Calculated properties

According to r2SCAN, an O atom (bonded to 1 In and 2 Zn; 3.76 Å from the defect) at interstitial H (charge -1; as H on metal; nearest metals In at 1.8 Å, In at 1.9 Å, Zn at 2.6 Å, Ga at 2.8 Å and In at 3.4 Å) in low-density non-crystalline InGaZnO4 (mass density 5.24 g/cm³) (remark: not checked against measurements; a learned potential made the glass; usually not the lowest form at this charge; includes a lasting rearrangement of the glass; without the cell's charged background, about 0.2 eV higher per unit of positive charge; with the core hole its sign may differ) has an initial-state ΔBE(O 1s) vs. the O mean in the defect-free film of -0.69 eV and an initial-state O 1s core-level shift (CLS) from the same atom's binding energy in the pristine structure of -0.19 eV.